Calculated properties

Calculations on Ni2MgY3 (space group P4/mmm, No. 123) with r²SCAN yield a DOS(EF) of 0.76 per eV per atom.

With r²SCAN, we obtain for PtCoGe2 (space group P2_1/m, No. 11) a DOS(EF) of 0.19 per eV per atom.

Calculations on Sc2Zn2Sn (space group P4/mbm) with r²SCAN yield a DOS(EF) of 0.36 per eV per atom.

With r²SCAN, we obtain for SnNi9Sb2 (space group P4/mmm, No. 123) a DOS(EF) of 0.65 per eV per atom.

With r²SCAN, we obtain for RuTiB (space group Pbam, No. 55) a DOS(EF) of 0.28 per eV per atom.

With r²SCAN, we obtain for Al10Rh2La (space group Cmcm, No. 63) a DOS(EF) of 0.29 per eV per atom.

With r²SCAN, we obtain for Au3Ca2As (space group Fmmm, No. 69) a DOS(EF) of 0.33 per eV per atom.

Calculations on La3MgIn2 (space group P-3m1) with r²SCAN yield a DOS(EF) of 0.72 per eV per atom.